bare Co(0001), surface Co atom (bonded to 9 Co, and to O of the adsorbate; 0.1 Å above the adsorbate-free surface's top heavy atom; one of 4 alike) beside intact adsorbed MoO2Cl2, coverage 1.19 per nm² by RPBE ΔSCF on r2SCAN+rVV10 geometries (remark: its lab check passed, but had no case like this; partly dissociated, with a bond stretched by over 18%; at best metastable, as a reacted form is lower; about the mean of a spin-split line) → Co 2p3/2 core-level shift with respect to the substrate line -0.17 eV
bare CoSi2(111), ending in a Si-Co-Si trilayer, surface Co atom (bonded to 6 Si, and to C and Al of the adsorbate; 0.1 Å below the adsorbate-free surface's top heavy atom) beside intact adsorbed AlMe3, coverage 0.91 per nm² by r2SCAN ΔSCF on r2SCAN+rVV10 geometries (remark: its lab check passed, but had no case like this; at best metastable, as a reacted form is lower) → Co 2p3/2 core-level shift with respect to the substrate line -0.16 eV, Co 2p3/2 CLS in the initial-state approximation, relative to the substrate peak 0.09 eV, final-state term of ΔEB(Co 2p3/2) relative to the substrate peak -0.25 eV